Computed values

V4SbTe8 (F-43m) by r²SCAN with spin–orbit coupling => spin-only magnetisation 0.25 T
cubic Fe4Zn9 (I-43m) by r²SCAN with spin–orbit coupling => spin-only magnetisation 0.68 T
cubic Fe3NiSi (P2_13) by r²SCAN with spin–orbit coupling => spin-only magnetisation 1.74 T
HfZrFeRh (F-43m) by r²SCAN with spin–orbit coupling => spin-only magnetisation 0.18 T
NbCo4Ga (F-43m) by r²SCAN with spin–orbit coupling => spin-only magnetisation 0.93 T
Mn6Ga2C (P4/mmm) by r²SCAN with spin–orbit coupling => spin-only magnetisation 0.49 T
TiNi4Rh (F-43m) by r²SCAN with spin–orbit coupling => spin-only magnetisation 0.30 T
tetragonal Ti2MnGa (P4/mmm) by r²SCAN with spin–orbit coupling => spin-only magnetisation 0.30 T
orthorhombic FeNi3 (Cmmm) by r²SCAN with spin–orbit coupling => spin-only magnetisation 1.38 T; vs lab value: FeNi3 (Cu3Au (L1_2) type, ordered, Pm-3m): saturation magnetisation = 1.265 T (298 K)
cubic LiCr5Te8 (F-43m) by r²SCAN with spin–orbit coupling => spin-only magnetisation 0.47 T
cubic Fr2KRuF6 (Fm-3m) by r²SCAN with spin–orbit coupling => spin-only magnetisation 0.06 T
orthorhombic Mn3C (Cmcm) by r²SCAN with spin–orbit coupling => spin-only magnetisation 0.62 T